isolated slab with 8 metal-atom layers built from bulk ferroelectric Pca21 ZrO2 in the (101) orientation, polar c axis, 3 O replaced with F (2 F per O) on each face of a 37 Å² surface cell; r²SCAN+rVV10 (remark: not checked against measurements; includes the effect of the field from its faces' net charge; it may have no barrier to the lower form; only metastable); excess stress per surface in the direction of the 5.06 Å cell edge (positive values tensile) 0.71 N/m; half the slab's total excess 2D stress perpendicular to the 5.06 Å lattice vector (tensile positive) 0.39 N/m; magnitude of the excess shear stress per face along the 5.06 Å cell edge 1.23 N/m